Computed values

At the r2SCAN+rVV10 level, C12H11ClN4O2 in P-1 shows a n(C 2p) per atom summed over filled states of 2.6, a C 2p-band center vs. VBM (occupied states) of -5.16 eV, a n(H 1s) per atom summed over filled states of 0.7, a H 1s-band center vs. VBM (occupied states) of -5.51 eV, a n(O 2p) per atom summed over filled states of 4.6 and an O 2p-band center vs. VBM (occupied states) of -3.67 eV.
According to DFT-r2SCAN, Ce2Ir3Cu in R-3m has a n(Ce 5d) per atom summed over filled states of 2.5, a band center ε_5d − EF of occupied Ce states of -3.01 eV, a n(Ce 4f) per atom summed over filled states of 1.1, a band center ε_4f − EF of occupied Ce states of -1.07 eV, a n(Ir 5d) per atom summed over filled states of 7.9 and a band center ε_5d − EF of occupied Ir states of -2.96 eV.
According to DFT-r2SCAN, Ba4TiIr2O10 in Cmc21 has a n(Ba 5p) per atom summed over filled states of 5.9, a Ba 5p-band center vs. VBM (occupied states) of -12.06 eV, a n(Ti 3d) per atom summed over filled states of 2.1, a Ti 3d-band center vs. VBM (occupied states) of -4.09 eV, a n(Ir 5d) per atom summed over filled states of 6.7 and an Ir 5d-band center vs. VBM (occupied states) of -3.85 eV.
According to DFT-r2SCAN, FeCo4 in C2/m has a n(Fe 3d) per atom summed over filled states of 6.7, a band center ε_3d − EF of occupied Fe states of -3.15 eV, a n(Co 3d) per atom summed over filled states of 7.7 and a band center ε_3d − EF of occupied Co states of -3.22 eV.